Calculated properties

We ran DFT (r2SCAN) on Fr2RbBiH5F (I4mm) and found that its volume is 24.2 Å³/atom.
When CaZn3Se4 (Pm) is calculated with hybrid DFT (HSE06) (remark: doubtful: it includes the strain energy of another functional's geometry), the E_form is -1.07 eV atom⁻¹.
We ran HSE03 on Ba2VO4 (I4/mmm) and found that its magnetization M is 0.14 Bohr magnetons per atom.
We ran MACE-MPA-0 (machine-learned potential) on CsAu2RhCl6 (R-3) and found that its volume is 32.0 Å³/atom.
When GaNbO4 (Pnc2) is calculated with PET-MAD-S 1.6 (machine-learned potential), the Debye characteristic temperature from elastic data is 527.8 K.
We ran DFT-PBEsol on GaBAs2 (R3m) and found that its lowest ω_opt(Γ) (< 0 if imaginary) is 81.31 cm^-1.
When Sn6Se5Te (C2/m) (on the lattice of Pb6Se5Te) is calculated with BLYP, the computed band gap is 0.27 eV.
We ran DFT-PBEsol on Mg6HgS6Se (R3m) and found that its conduction-band effective mass is 0.22 m_e.
We ran rev-vdW-DF2+U on KCoO2 (P4/nmm) (remark: not the ground state) and found that its magnetization M is 1.00 Bohr magnetons per atom.
We ran DFT (r2SCAN) on ordered Zr0.5Ti0.5Zn2 (F-43m) and found that its E_form is -0.34 eV atom⁻¹.
When TaPt3 (P4/mmm) is calculated with DFT-PBEsol (remark: without LO-TO splitting), the highest optical phonon frequency at Γ is 193 cm^-1.
We ran PET-MAD-S 1.6 (machine-learned potential) on Ta2NbAu (P4/mmm) (remark: without LO-TO splitting) and found that its highest optical phonon frequency at Γ is 217 cm^-1.
When MgPtNiZn (I-4m2) is calculated with PET-OMat-S (machine-learned potential), the B0 is 131 GPa.
When VTaNbIr (F-43m) (on the lattice of TiTaNbIr) is calculated with hybrid DFT (HSE06), the computed band gap is 0.00 eV.
When Ag2CoAl3 (P4/mmm) (on the lattice of Ir2CoAl3) is calculated with PBEsol+DMFT, the computed band gap is 0.00 eV.
When MoNiGe (P-6m2) is calculated with DFT-PBEsol, the lowest ω_opt(Γ) (< 0 if imaginary) is 98.95 cm^-1.